Calculated properties

| Compound | Case | Functional | Remark | ¹⁷O quadrupole coupling constant (C_Q) [MHz] | EFG asymmetry parameter η |
|---|---|---|---|---|---|
| amorphous InGaZnO4 | O atom (of a hydroxyl; neighbours Ga at 1.84 Å (which has 5 O), Zn at 2.00 Å (5 O); H at 0.995 Å; 1.0 Å from the defect) at interstitial H (charge -1; as a hydroxyl; nearest metals Zn at 2.3 Å, Ga at 2.5 Å, Zn at 2.8 Å, Ga at 2.9 Å and Ga at 3.2 Å) | r²SCAN | such values missed their lab check; a learned potential made the glass; it may ionize in a larger cell; metals trap two of the electrons, and in HSE06 such forms are almost never as stable as charge +1; includes a lasting rearrangement of the glass | 5.84 | 0.68 |